Computed values

Task: estimate the HSE06 result for a Rb_Na center in AsNaSSe (space group Cc, no. 9) (substitution level 1/8).
Answer: theoretical width of the largest electronic gap close to EF 1.799 eV and theoretical occupied-unoccupied gap 1.799 eV

Task: estimate the r2SCAN+SOC result for BiPd₄SbSr₂ (space group C2/c, no. 15).
Answer: theoretical E_gap 0.00 eV